DFT results

formula  space group  system  functional  remark  result
Lu<sub>2</sub>InGa<sub>3</sub>O<sub>9</sub>  P6<sub>3</sub>cm  -  r2SCAN  -  density 7.73 g/cm³; energy above competing phases 39 meV/atom; cohesive energy 5.64 eV/atom
Sn<sub>2</sub>TeSe  Ama2  -  r2SCAN+rVV10  -  formation energy -0.3 eV/atom
C15 PrOs<sub>2</sub>  -  -  r2SCAN  4f levels left out  calculated band gap 0.0 eV
NaAlSe<sub>2</sub>  I-42d  -  r2SCAN+rVV10  -  formation energy -1.2 eV/atom
BaSnOTe  P4/nmm  -  r2SCAN  -  volume 30 Å³/atom
Ac<sub>3</sub>AlS<sub>6</sub>  Cmc2<sub>1</sub>  -  r2SCAN  -  static dielectric constant 12
BaSiN<sub>2</sub>  Cmce  -  r2SCAN  -  density 5.27 g/cm³; energy above competing phases -133 meV/atom; cohesive energy 5.44 eV/atom
NaGa<sub>4</sub>  I4/mmm  -  phonons alone in r2SCAN, at 300 K  -  mean free path of electrons at 300 K in r2SCAN 13.8 nm
CuAl<sub>2</sub>AsSe<sub>2</sub>  I-4m2  -  derived from HSE06 and from r2SCAN's bands with HSE06's correction to the gap (with spin-orbit coupling)  -  calculated band gap with spin-orbit coupling 1.79 eV
Hg<sub>3</sub>Sn  Pm-3m  -  PBEsol  -  calculated band gap 0.0 eV
RhAgRb2I6  P-3m1  -  r2SCAN+rVV10  -  static dielectric constant 9
Ta2Te  P4/nmm  -  optB86b-vdW  -  volume 22 Å³/atom
ZnTiWO<sub>6</sub>  R3  -  DD-r2SCANH with spin-orbit coupling  -  calculated band gap 4.5 eV
CaSb2O4  C2/m  -  r2SCAN+rVV10  -  magnetic moment 0.0 μB/atom
Ca<sub>2</sub>Tl<sub>3</sub>In  P-3m1  -  r2SCAN, from the optical spectrum  -  plasma energy of the free electrons 6.25 eV
YTe  P6<sub>3</sub>/mmc  -  r2SCAN  -  density 6.05 g/cm³; cohesive energy 4.73 eV/atom; states at Fermi level 0.621 per eV per atom
Zr6CoAl2  P-62m  -  PBEsol  -  formation energy -0.4 eV/atom
Cs2BaCdSb2  Pmc21  -  r2SCAN+rVV10  -  formation energy -0.8 eV/atom
Li2BaPb  Pmmn  -  r2SCAN+rVV10  -  formation energy -0.5 eV/atom
CsNaI<sub>2</sub>F<sub>4</sub>  C2/c  -  r2SCAN+rVV10  -  field gradient Vzz at I 210.92 10²¹ V/m²; asymmetry η of the gradient at I 0.03; frequency of ¹²⁷I's highest NQR line 1052.4 MHz
delafossite CuCoO<sub>2</sub>  R-3m  temperature: 300, grain: 20  Boltzmann equation in PET-MAD, on a structure that the potential relaxed and DFT didn't  -  mean lattice thermal conductivity at 300 K by the Boltzmann equation in a learned potential 102.26 W/(m K); lattice thermal conductivity in its best direction at 300 K by the Boltzmann equation in a learned potential 109.08 W/(m K); lattice thermal conductivity in its worst direction at 300 K by the Boltzmann equation in a learned potential 98.84 W/(m K); ratio of the best direction's lattice thermal conductivity to the worst's at 300 K by the Boltzmann equation in a learned potential 1.10; mean lattice thermal conductivity with one isotope of each element at 300 K by the Boltzmann equation in a learned potential 105.04 W/(m K); mean width of the phonons, as a share of their frequency, at 300 K by the Boltzmann equation in a learned potential 1.4 %
K<sub>2</sub>PtH<sub>2</sub>  Fddd  -  r2SCAN  -  formation energy -0.3 eV/atom
TbFeN<sub>2</sub>  P4/mmm  -  PBEsol, harmonic  -  lowest optical phonon at Γ (negative if imaginary) by PBEsol 159 cm⁻¹; highest phonon at Γ without the LO shift by PBEsol 651 cm⁻¹; lowest phonon among the waves that double the cell (negative if imaginary) by PBEsol 64 cm⁻¹; most imaginary phonon (negative, or 0 if there is none) by PBEsol 0 cm⁻¹; top of the phonon spectrum by PBEsol 843 cm⁻¹; mean phonon frequency by PBEsol 338 cm⁻¹
NaZnBi  P4/nmm  -  r2SCAN  -  formation energy -0.3 eV/atom